Calculated properties

1. low-density a-InGaZnO4 model with ρ = 5.24 g·cm⁻³, Ga atom (neighbours O at 1.85, 1.86 and 1.87 Å; nearest metal Ga at 2.95 Å; 1.8 Å from the defect) with the most spin in its sphere at an O vacancy (charge +1; the missing O was bonded to 1 Ga and 3 Zn; nearest metals Ga at 1.8 Å, Zn at 2.5 Å, Zn at 2.5 Å, Zn at 2.7 Å and Zn at 3.7 Å): LAK on r2SCAN geometries (remark: not checked against measurements; a learned potential made the glass; the isotropic part lacks core polarization; this form is never the stable one in HSE06) ⁶⁹Ga isotropic HFC constant 2653 MHz, ⁶⁹Ga principal HFCC (smallest in magnitude) 2574 MHz, principal ⁶⁹Ga HFCC (middle in magnitude) 2575 MHz, ⁶⁹Ga HFC tensor principal value of greatest magnitude 2809 MHz
2. Ga2O3 (amorphous), Ga atom (neighbours O at 1.88, 1.90, 1.95 and 2.08 Å; H at 1.59 Å; nearest metal Ga at 2.94 Å; 1.59 Å from the defect) at an O vacancy holding one H (charge 0; as H on metal; the missing O was bonded to 3 Ga; nearest metals Ga at 1.7 Å, Ga at 1.9 Å, Ga at 2.1 Å, Ga at 2.8 Å and Ga at 3.1 Å): HSE06 on r2SCAN geometries (remark: not checked against measurements; a learned potential made the glass; this method's Ga and In couplings were 30 to 70% too small in two measured radicals; the isotropic part lacks core polarization; this form is never the stable one in HSE06) ⁶⁹Ga isotropic HFC constant 160 MHz, ⁶⁹Ga principal HFCC (smallest in magnitude) 153 MHz, principal ⁶⁹Ga HFCC (middle in magnitude) 154 MHz, ⁶⁹Ga HFC tensor principal value of greatest magnitude 171 MHz
3. amorphous GaZnO_x (Ga/Zn = 1/1), Ga atom (neighbours O at 1.77, 1.88, 1.90 and 1.92 Å; nearest metal Ga at 2.79 Å; 2.38 Å from the defect) at an O vacancy holding two H (charge +1; as two H on metals; the missing O was bonded to 2 Ga and 1 Zn; nearest metals Ga at 2.0 Å, Zn at 2.0 Å, Ga at 2.4 Å, Zn at 3.1 Å and Ga at 3.2 Å): r2SCAN (remark: a learned potential made the glass; the structure isn't a minimum in HSE06; this method's Ga and In couplings were 30 to 70% too small in two measured radicals; the isotropic part lacks core polarization; this form is never the stable one in HSE06) ⁶⁹Ga isotropic HFC constant -20.0 MHz, ⁶⁹Ga principal HFCC (smallest in magnitude) -15.6 MHz, principal ⁶⁹Ga HFCC (middle in magnitude) -21.7 MHz, ⁶⁹Ga HFC tensor principal value of greatest magnitude -22.7 MHz
4. amorphous GaZnO_x (Ga/Zn = 5/1), Ga atom (neighbours O at 1.81, 1.85, 1.91 and 1.98 Å; nearest metal Zn at 2.95 Å; 2.09 Å from the defect) at an O vacancy (charge +1; the missing O was bonded to 2 Ga and 1 Zn; nearest metals Ga at 1.8 Å, Ga at 2.1 Å, Zn at 2.4 Å, Ga at 2.8 Å and Ga at 3.2 Å): HSE06 on r2SCAN geometries (remark: not checked against measurements; a learned potential made the glass; this method's Ga and In couplings were 30 to 70% too small in two measured radicals; the isotropic part lacks core polarization; this form is never the stable one in HSE06) ⁶⁹Ga isotropic HFC constant 149 MHz, ⁶⁹Ga principal HFCC (smallest in magnitude) 143 MHz, principal ⁶⁹Ga HFCC (middle in magnitude) 143 MHz, ⁶⁹Ga HFC tensor principal value of greatest magnitude 161 MHz
5. amorphous GaZnO_x (Ga/Zn = 2/1), Ga atom (neighbours O at 1.84, 1.85 and 1.97 Å; nearest metal Zn at 2.80 Å; 2.26 Å from the defect) with the most spin in its sphere at an O vacancy (charge +1; the missing O was bonded to 2 Ga and 2 Zn; nearest metals Ga at 2.2 Å, Ga at 2.3 Å, Zn at 2.4 Å, Zn at 2.6 Å and Ga at 3.5 Å): r2SCAN (remark: not checked against measurements; a learned potential made the glass; this method's Ga and In couplings were 30 to 70% too small in two measured radicals; the isotropic part lacks core polarization; this form is never the stable one in HSE06) ⁶⁹Ga isotropic HFC constant 2164 MHz, ⁶⁹Ga principal HFCC (smallest in magnitude) 2094 MHz, principal ⁶⁹Ga HFCC (middle in magnitude) 2099 MHz, ⁶⁹Ga HFC tensor principal value of greatest magnitude 2299 MHz
6. amorphous 1:4:1 indium-gallium-zinc oxide, Ga atom (neighbours O at 1.86, 1.88, 1.88, 2.10 and 2.12 Å; nearest metal Ga at 2.88 Å; 5.93 Å from the defect) at an O vacancy holding one H (charge 0; as H on metal; the missing O was bonded to 2 Ga; nearest metals Ga at 1.8 Å, Ga at 2.5 Å, Zn at 2.7 Å, Ga at 2.8 Å and Zn at 3.0 Å): r2SCAN (remark: not checked against measurements; a learned potential made the glass; this method's Ga and In couplings were 30 to 70% too small in two measured radicals; the isotropic part lacks core polarization; this form is never the stable one in HSE06) ⁶⁹Ga isotropic HFC constant 73.1 MHz, ⁶⁹Ga principal HFCC (smallest in magnitude) 70.4 MHz, principal ⁶⁹Ga HFCC (middle in magnitude) 70.8 MHz, ⁶⁹Ga HFC tensor principal value of greatest magnitude 78.0 MHz